r2SCAN meta-GGA gives Co-B-Ta metallic glass (12 at.% B and 6 at.% Ta, balance Co) (remark: a learned potential made the glass) a harmonic heat capacity (100 K) of 0.209 J/(g K), a harmonic heat capacity (150 K) of 0.284 J/(g K), a harmonic heat capacity (200 K) of 0.326 J/(g K), a harmonic heat capacity (250 K) of 0.351 J/(g K), a harmonic heat capacity (300 K) of 0.367 J/(g K) and a harmonic heat capacity (400 K) of 0.385 J/(g K).
r²SCAN+rVV10 predicts that a-Se-Sn-Sb-Ge (13 at.% Sn, 6 at.% Sb and 5 at.% Ge, balance Se) (remark: a learned potential made the glass) has a harmonic heat capacity (500 K) of 0.284 J/(g K) and a harmonic heat capacity (600 K) of 0.285 J/(g K).
r²SCAN+rVV10 predicts that amorphous lanthanum zirconium oxide (Zr/(La+Zr) = 0.42) (remark: a learned potential made the glass) has a harmonic heat capacity (100 K) of 0.175 J/(g K), a harmonic heat capacity (150 K) of 0.255 J/(g K), a harmonic heat capacity (200 K) of 0.311 J/(g K), a harmonic heat capacity (250 K) of 0.350 J/(g K), a harmonic heat capacity (300 K) of 0.377 J/(g K) and a harmonic heat capacity (400 K) of 0.409 J/(g K).
r2SCAN meta-GGA gives Ta-Si-B-Ni metallic glass (23 at.% Si, 8 at.% B and 7 at.% Ni, balance Ta) (remark: a learned potential made the glass) a harmonic heat capacity (100 K) of 0.114 J/(g K), a harmonic heat capacity (150 K) of 0.145 J/(g K), a harmonic heat capacity (200 K) of 0.163 J/(g K), a harmonic heat capacity (250 K) of 0.174 J/(g K), a harmonic heat capacity (300 K) of 0.181 J/(g K) and a harmonic heat capacity (400 K) of 0.189 J/(g K).
r2SCAN meta-GGA predicts that amorphous Co79B11Si10 (remark: a learned potential made the glass) has a harmonic heat capacity (100 K) of 0.226 J/(g K), a harmonic heat capacity (150 K) of 0.321 J/(g K), a harmonic heat capacity (200 K) of 0.376 J/(g K), a harmonic heat capacity (250 K) of 0.410 J/(g K), a harmonic heat capacity (300 K) of 0.432 J/(g K) and a harmonic heat capacity (400 K) of 0.456 J/(g K).
r²SCAN+rVV10 predicts that a-As-Se-In (40 at.% Se and 15 at.% In, balance As) (remark: a learned potential made the glass) has a harmonic heat capacity (100 K) of 0.213 J/(g K), a harmonic heat capacity (150 K) of 0.254 J/(g K), a harmonic heat capacity (200 K) of 0.273 J/(g K), a harmonic heat capacity (250 K) of 0.283 J/(g K), a harmonic heat capacity (300 K) of 0.288 J/(g K) and a harmonic heat capacity (400 K) of 0.294 J/(g K).
r²SCAN+rVV10 gives a-HfSiON (24.3 at.% Hf, 11.4 at.% Si, 50.2 at.% O and 14.1 at.% N) (remark: a learned potential made the glass) a harmonic heat capacity (100 K) of 0.126 J/(g K), a harmonic heat capacity (150 K) of 0.187 J/(g K), a harmonic heat capacity (200 K) of 0.237 J/(g K), a harmonic heat capacity (250 K) of 0.277 J/(g K), a harmonic heat capacity (300 K) of 0.308 J/(g K) and a harmonic heat capacity (400 K) of 0.351 J/(g K).
r²SCAN+rVV10 gives a-HfLaZrAlON (17.6 at.% Hf, 7.6 at.% La, 6.1 at.% Zr, 4.7 at.% Al, 60.1 at.% O and 3.8 at.% N) (remark: a learned potential made the glass) a harmonic heat capacity (500 K) of 0.378 J/(g K) and a harmonic heat capacity (600 K) of 0.391 J/(g K).
r²SCAN+rVV10 gives amorphous C35H34Si31 at 1.958 g/cm³ (remark: a learned potential made the glass) a harmonic heat capacity (500 K) of 1.27 J/(g K) and a harmonic heat capacity (600 K) of 1.38 J/(g K).
r²SCAN+rVV10 gives amorphous Sb54Ge13Te33 (remark: a learned potential made the glass) a harmonic heat capacity (500 K) of 0.211 J/(g K) and a harmonic heat capacity (600 K) of 0.211 J/(g K).
r²SCAN+rVV10 gives amorphous hafnium yttrium lanthanum oxide (Hf₀.₈₂Y₀.₁La₀.₀₈O₁.₉₁) (remark: a learned potential made the glass) a harmonic heat capacity (100 K) of 0.122 J/(g K), a harmonic heat capacity (150 K) of 0.180 J/(g K), a harmonic heat capacity (200 K) of 0.225 J/(g K), a harmonic heat capacity (250 K) of 0.259 J/(g K), a harmonic heat capacity (300 K) of 0.283 J/(g K) and a harmonic heat capacity (400 K) of 0.314 J/(g K).
r²SCAN+rVV10 gives amorphous Al54La46 oxynitride with 5% N (remark: a learned potential made the glass) a harmonic heat capacity (100 K) of 0.190 J/(g K), a harmonic heat capacity (150 K) of 0.279 J/(g K), a harmonic heat capacity (200 K) of 0.350 J/(g K), a harmonic heat capacity (250 K) of 0.404 J/(g K), a harmonic heat capacity (300 K) of 0.444 J/(g K) and a harmonic heat capacity (400 K) of 0.499 J/(g K).
r²SCAN+rVV10 predicts that amorphous La61Y39 oxide (remark: a learned potential made the glass) has a harmonic heat capacity (500 K) of 0.408 J/(g K) and a harmonic heat capacity (600 K) of 0.416 J/(g K).
r²SCAN+rVV10 predicts that a-SiYBOx (Si:Y:B = 77:18:5) (remark: a learned potential made the glass) has a harmonic heat capacity (100 K) of 0.244 J/(g K), a harmonic heat capacity (150 K) of 0.375 J/(g K), a harmonic heat capacity (200 K) of 0.484 J/(g K), a harmonic heat capacity (250 K) of 0.575 J/(g K), a harmonic heat capacity (300 K) of 0.650 J/(g K) and a harmonic heat capacity (400 K) of 0.764 J/(g K).
r²SCAN+rVV10 gives amorphous Si82Mg18 oxide (remark: a learned potential made the glass) a harmonic heat capacity (100 K) of 0.268 J/(g K), a harmonic heat capacity (150 K) of 0.426 J/(g K), a harmonic heat capacity (200 K) of 0.558 J/(g K), a harmonic heat capacity (250 K) of 0.667 J/(g K), a harmonic heat capacity (300 K) of 0.757 J/(g K) and a harmonic heat capacity (400 K) of 0.894 J/(g K).
r²SCAN+rVV10 gives amorphous Sb24Se76 (remark: a learned potential made the glass) a harmonic heat capacity (100 K) of 0.212 J/(g K), a harmonic heat capacity (150 K) of 0.243 J/(g K), a harmonic heat capacity (200 K) of 0.257 J/(g K), a harmonic heat capacity (250 K) of 0.265 J/(g K), a harmonic heat capacity (300 K) of 0.269 J/(g K) and a harmonic heat capacity (400 K) of 0.273 J/(g K).